Calculations on In2Ga2MgCdO8 (space group Pm) with SCAN (remark: doubtful: it includes the strain energy of another functional's geometry) yield an E_mix (ref. InGaMgO₄ and InGaCdO₄, both R3m) of 6.105 meV per atom.